DFT results

crystal  space group  case  theory  remark  E_vac − E_CBM [eV]
ZnPSeS2  C2/m, No. 12  sheet, 2 layers  rVV10  -  4.47
K2Na2ThO4 (0 0 1) surface  C2/m, No. 12  21.3 Å film  r²SCAN+D3(BJ)-ATM  -  0.72
ZrSnSe4  Cmc21, No. 36  sheet, 1 layer  HSE06+D3(BJ)  -  3.90
Ti3Pt2NiGe3 (11-20) surface  P3m1, No. 156  4.1 Å film  HSE06  -  3.75
SiN2  Pa-3  (001) surface, 8.9 Å film  TASK  -  1.04
Pb2Sn2SSe3 (1 1 0) surface  P4mm, No. 99  6.0 Å film  LDA  -  3.46
BaCuBiTe3 (0 1 0) surface  P21/m, No. 11  4.4 Å film  PBEsol  -  3.36
LuBiO4  P2/c  (001) surface, 10.8 Å film  HSE06  -  6.03
Al2SiS (1 1 0) surface  I-42d, No. 122  3.9 Å film  HISS  -  3.53
SrCrF6 (11-20) surface  R-3m, No. 166  7.1 Å film  r²SCAN  -  7.36
CsHO (1 0 0) surface  Pnma, No. 62  11.0 Å film  PBEsol  -  0.78
SrCu2Se2 (11-20) surface  P-3m1, No. 164  10.3 Å film  HSE06  -  2.52
BaSrNCl  R3m  (11-20) surface, 7.9 Å film  r²SCAN+D4+SOC  -  1.05
ScBi3S6 (0 1 0) surface  P21/m, No. 11  7.7 Å film  BLYP  -  3.93
Ga6P5As (10-10) surface  P31m, No. 157  17.4 Å film  HISS  -  3.62
InAl3P4 (0 1 0) surface  Cm, No. 8  9.8 Å film  LDA  -  4.10
In5N3As2 (11-20) surface  R-3m, No. 166  3.5 Å film  PBEsol  -  4.72
YNbO4 (0 1 0) surface  P2/c, No. 13  10.8 Å film  r²SCAN  -  3.64
Ba2InPbP  -  (010) film, about 10 Å thick (on the ordered crystal's own axes), with Ga for the outermost In  r²SCAN  -  2.97
SrTeO4  -  (100) film, about 8 Å thick  vdW-DF3-opt2  -  5.44
InGaSe2  P3m1, No. 156  sheet, 3 layers  LDA  doubtful  4.82
BiSb3S3Te3  Pm, No. 6  sheet, 1 layer  rVV10  doubtful  4.77
CsKC2 (0 1 0) surface  Pnma, No. 62  11.7 Å film  r²SCAN  -  0.50
SrAsH  P21/m  (110) surface, 12.6 Å film  HSE06  -  2.51
Sb2SeTe2  P-1, No. 2  sheet, 2 layers  MGGAC  -  4.24
MgPSe3  R-3, No. 148  sheet, 1 layer  HSE06+D3  -  3.49
Cs2Rb2OAt2 (1 0 0) surface  I4/mmm, No. 139  5.7 Å film  LDA  -  2.11
ZnP2 (1 0 0) surface  Pna21, No. 33  4.6 Å film  WC  -  3.45
Cs4RuO4 (1 0 0) surface  I4/m, No. 87  4.3 Å film  PBEsol  not the ground state  1.32
NaGaO2 (0 1 0) surface  Pna21, No. 33  10.8 Å film  r²SCAN+rVV10  -  3.10
monoclinic Sr2ScSbO6 (0 1 0) surface  -  11.4 Å film  r²SCAN+rVV10  -  3.56
ilmenite-type ZnSnO3 (10-11) surface  -  17.5 Å film  HLE16  -  6.03